Simulation summary

HSE06 on r2SCAN geometries gives a Zn atom (bonded to 4 O at 1.90 to 2.08 Å) in melt-quenched amorphous InGaZnO4 (quench rate 3 K/ps) (defect-free quenched configuration #7) (remark: such values missed their lab check; a learned potential made the glass) a ⁶⁷Zn C_Q of -24.8 MHz.